Calculated properties

- orthorhombic Au$_3$La$_4$Pt (Pmm2): r2SCAN number of electrons in occupied 5d states per La atom 2.2, occupied La 5d band centre relative to E$_F$ -2.29 eV, number of electrons in occupied 4f states per La atom 0.2, occupied La 4f band centre relative to E$_F$ -2.29 eV, number of electrons in occupied 5d states per Pt atom 8.9, occupied Pt 5d band centre relative to E$_F$ -3.24 eV
- trigonal ordered Hf$_{0.5}$Ti$_{0.5}$As (P-3m1): r2SCAN number of electrons in occupied 5d states per Hf atom 3.1, number of electrons in occupied 3d states per Ti atom 2.9, occupied Ti 3d band centre relative to E$_F$ -2.43 eV, number of electrons in occupied 4s states per As atom 1.5, occupied As 4s band centre relative to E$_F$ -11.75 eV, number of electrons in occupied 4p states per As atom 3.8
- triclinic Al$_{17}$N$_3$O$_{21}$ (P1): r2SCAN number of electrons in occupied 3p states per Al atom 0.7, VBM-referenced center of mass of the occupied Al 3p partial DOS -4.55 eV, number of electrons in occupied 2p states per O atom 5.2, VBM-referenced center of mass of the occupied O 2p partial DOS -3.88 eV, number of electrons in occupied 2p states per N atom 4.7, VBM-referenced center of mass of the occupied N 2p partial DOS -1.27 eV
- trigonal Ag$_2$Cs$_3$H$_6$K (P-3m1): r2SCAN+rVV10 number of electrons in occupied 1s states per H atom 1.5, VBM-referenced center of mass of the occupied H 1s partial DOS -1.99 eV
- trigonal CuH$_6$IrLi$_2$ (P-3m1): r2SCAN number of electrons in occupied 5d states per Ir atom 8.2, VBM-referenced center of mass of the occupied Ir 5d partial DOS -3.73 eV, number of electrons in occupied 3d states per Cu atom 9.8, VBM-referenced center of mass of the occupied Cu 3d partial DOS -1.47 eV, number of electrons in occupied 1s states per H atom 1.3, VBM-referenced center of mass of the occupied H 1s partial DOS -5.01 eV
- tetragonal HfLa$_2$Pt$_4$Si$_3$ (P-4m2): r2SCAN number of electrons in occupied 5d states per Pt atom 8.9, occupied Pt 5d band centre relative to E$_F$ -4.22 eV, number of electrons in occupied 3p states per Si atom 2.9, occupied Si 3p band centre relative to E$_F$ -3.81 eV
- SrCa2SnSe4 (P2/m): r2SCAN+rVV10 number of electrons in occupied 5s states per Sn atom 1.9, VBM-referenced center of mass of the occupied Sn 5s partial DOS -5.37 eV, number of electrons in occupied 5p states per Sn atom 1.7, number of electrons in occupied 4p states per Se atom 5.2, VBM-referenced center of mass of the occupied Se 4p partial DOS -2.20 eV
- orthorhombic AgZn$_3$ (Imm2): r2SCAN number of electrons in occupied 4d states per Ag atom 9.9, occupied Ag 4d band centre relative to E$_F$ -5.57 eV, number of electrons in occupied 3d states per Zn atom 10, occupied Zn 3d band centre relative to E$_F$ -7.86 eV